[RuF4(OH)(H2O)]⁻ in aqueous solution, octahedral, triplet; B3LYP-D4/C-PCM with 12 explicit outer waters; mean length of the Ru–F bonds: 1.940 angstrom; average Ru–O distance to the hydroxo ligands: 1.926 angstrom; average Ru–OH₂ bond length: 2.066 angstrom; count of donated hydrogen bonds to outer-sphere water: 3; nHB accepted from outer-shell waters: 7
[RuOF5]⁻ in aqueous solution, octahedral, singlet; B3LYP-D4/C-PCM with 12 explicit outer waters (remark: a closed shell was kept, though an open one is lower); mean length of the Ru–F bonds: 1.917 angstrom; mean Ru–oxo bond distance: 1.620 angstrom; count of donated hydrogen bonds to outer-sphere water: 0.00; nHB accepted from outer-shell waters: 4
aqueous [RuF2(H2O)4]²⁺, octahedral, triplet; B3LYP-D4/C-PCM with 12 explicit outer waters (remark: a structure keeps a stray imaginary mode); mean length of the Ru–F bonds: 1.877 angstrom; average Ru–OH₂ bond length: 2.026 angstrom; count of donated hydrogen bonds to outer-sphere water: 8; nHB accepted from outer-shell waters: 1
aqueous [RuF4(H2O)2] complex, octahedral, triplet; B3LYP-D4/C-PCM with 12 explicit outer waters; mean length of the Ru–F bonds: 1.928 angstrom; average Ru–OH₂ bond length: 1.999 angstrom; count of donated hydrogen bonds to outer-sphere water: 4; nHB accepted from outer-shell waters: 4